Simulation summary

Within DFT-r2SCAN, an N dangling bond bonded to three Ga, close to the interface of SiO2 on polar GaN faces (1.1 Å inside GaN from interface 2, SiO2/GaN on the (000-1) N face) (remark: one site in one model; shallow levels aren't counted) is found to have a charge state with minimum formation energy at the GaN VBM of 0.00 e and an equilibrium charge state with E_F at the conduction band edge of GaN of -1 e.